First-principles data

r²SCAN + transition-state theory with a kT/h prefactor predicts that a silicon dangling bond with three oxygen back bonds near the interface between SiO2 and the polar surfaces of 4H-SiC (4.6 Å into the amorphous SiO2 from interface 1, the Si face, (0001), of 4H-SiC against SiO2, total charge 0, reaction: Si-H + HCl → Si-Cl + H2) (remark: one path at one site in one model; the products have a lower arrangement; not checked against measurements) has a log10 of the backward rate constant in s⁻¹, including ZPE correction, at 125 °C of -16.4 and a log10 of the backward rate constant in s⁻¹, including ZPE correction, at 400 °C of -4.2.

transition-state theory on r²SCAN+rVV10 gives Mo(CO)6 adsorbed on a full inhibitor layer of methanethiol (bound by MeSH → CH3S* + ½ H2; 8.1 per nm²) on clean W(110) (1.48 nm² cell) (remark: not checked against measurements; with estimated vibrations) a log10 of the molecular desorption rate constant in s⁻¹ at 150 °C of 12.5.

PBEsol + Boltzmann transport with a constant mean free path predicts that Lu3Cu3Ga8 (Immm) (r2SCAN structure, axes a < b < c) (remark: not checked against measurements) has a transverse orbital magnetoresistance Δρ/ρ at Bλ = 100 T nm (averaged over three axes) of 3.8 %, a transverse orbital magnetoresistance Δρ/ρ at Bλ = 1000 T nm (averaged over three axes) of 77 %, a longitudinal orbital MR (three-axis average, field × mean free path = 100 T nm) of 1.5 % and a longitudinal orbital MR (three-axis average, field × mean free path = 1000 T nm) of 25 %.

PBE0-D3(BJ)//ωB97X-D3(BJ) predicts that gaseous SiH2F2 (name: difluorosilane) (remark: not checked against measurements; the ion is at best metastable) has a vertical detachment energy of the anion of 1.64 eV.

PBEsol ΔSCF on r²SCAN geometries predicts that Ge(Si)-K(i) in quartz (silicon(IV) oxide) (P3221) (charge +1, atom: O with 1 Si at 1.63 Å, 1 Ge at 1.75 Å and 1 K at 2.86 Å, 1.8 Å from the defect) (remark: such values missed their lab check) has a change in oxygen 1s binding energy from its perfect-crystal value of 0.77 eV.

HSE06 on r²SCAN geometries gives an O atom (neighbours Ga at 1.80 Å (which has 4 O), Zn at 1.91 Å (2 O), In at 2.12 Å (5 O); 3.22 Å from the defect) at an O vacancy (charge 0; the missing O was bonded to 2 In, 1 Ga and 1 Zn; nearest metals Ga at 1.6 Å, Zn at 1.7 Å, In at 2.5 Å, In at 3.2 Å and Ga at 3.8 Å) in low-density a-InGaZnO4 model with ρ = 5.24 g·cm⁻³ (remark: such values missed their lab check; a learned potential made the glass; the sign means little, as η is near 1) a ¹⁷O quadrupole coupling constant (C_Q) of 2.95 MHz and an asymmetry ηQ of the quadrupole coupling tensor of 0.91.

DFT-r2SCAN predicts that C(S)-H(i) in 2H-moly disulfide (2H polytype, at the measured lattice, charge -1) (remark: such values missed their lab check, which had only other elements) has a Mo 3d ΔBE (initial state, defective minus perfect crystal, 3-atom average at 2.5 Å from the defect center) of -0.69 eV, a S 2p ΔBE (initial state, defective minus perfect crystal, 6-atom average at 3.1 Å from the defect center) of -0.48 eV, an initial-state S 2p core-level shift ΔEB with respect to the perfect crystal for the atom at 3.3 Å from the defect centre of -0.54 eV, a S 2p ΔBE (initial state, defective minus perfect crystal, 3-atom average at 3.5 Å from the defect center) of -0.14 eV and an initial-state Mo 3d core-level shift ΔEB with respect to the perfect crystal for the atom at 4.0 Å from the defect centre of -0.44 eV.

DFT-PBEsol predicts that Ba5Al5Sn (P-6m2) (r2SCAN structure) has a ρ₀λ product along a (constant mean free path approximation) of 45.4 ×10⁻¹⁶ Ω m², a (ρ₀λ)_c, constant mean free path of 36.6 ×10⁻¹⁶ Ω m² and a product of bulk resistivity and electron mean free path ρ0λ (constant λ, conductivity averaged over directions) of 42.1 ×10⁻¹⁶ Ω m².

DD-PBE0 + transition-state theory with r²SCAN prefactors gives H interstitial in amorphous In-Ga-Zn-O (In:Ga:Zn = 1:1:2) (162-atom sample no. 6) (remark: a learned potential made the glass; the activation energy is too high, to judge by measurements) an activation energy of the defect diffusion coefficient, charge +1, 100–400 °C of 1.28 eV and a log10 of the diffusion prefactor in cm²/s (charge +1, 100 to 400 °C) of -0.8.

harmonic transition-state theory on rev-vdW-DF2 gives the reaction MoCpN* → Mo(Cp)* + N* on Mo(111) (remark: this method missed its lab check on barriers) a log10 kf(200 °C) in s⁻¹ of 4.1, a log10 kf(300 °C) in s⁻¹ of 5.7, a log10 kf(400 °C) in s⁻¹ of 6.8 and a log10 of the reverse rate coefficient in s⁻¹ per surface site at 300 °C, for unit coverages of the reacting species of 2.1.

transition-state theory on r²SCAN+rVV10 predicts that tricarbonyl(2,3-dimethylbutadiene)ruthenium adsorbed on a full inhibitor layer of acetic acid (bound by AcOH → C2H3O2* + ½ H2; 5.6 per nm²) on bare TiN(100) slab (1.78 nm² cell, gas at 10 Pa) (remark: not checked against measurements; its electronic state is in doubt; with estimated vibrations) has a base-10 logarithm of the equilibrium fractional coverage of the intact adsorbate at 250 °C, without reactions of -11.0.

optB88-vdW//rev-vdW-DF2 predicts that the surface dissociation step O2(ad) → 2 O(ad) on rhodium(111) with a pre-existing chlorine coverage of 6.0 atoms per nm² (1.01 nm² cell) (remark: the same calculation in rev-vdW-DF2 missed its lab check on clean surfaces' barriers) has an energy barrier for the surface reaction from the adsorbed initial state of 0.26 eV, a reverse barrier referenced to the products adsorbed separately of 2.31 eV and a transition-state energy relative to that on the clean surface, both referenced to the gas phase of 0.58 eV.